Computed values

Formula & Symmetry & System & Functional & Remark & Result & observed \\
\hline
KSnP & P3m1 & - & r²SCAN & doubtful & effective mass of electrons 0.15 m0 & - \\
Zn$_{3}$S$_{2}$Se & Imm2 & - & HISS & - & calculated band-gap energy 3.42 eV & - \\
Ag2CO3 & P21/m & +2.25% shear strain between [001] and [010] & HISS & - & calculated band-gap energy 2.89 eV & unstrained Ag2CO3 (monoclinic, P21/m): band gap 2.5 eV \\
GeGaSbSe & P3m1 & - & HSE06+D3(BJ) & - & formation energy from the elements -0.24 eV per atom & - \\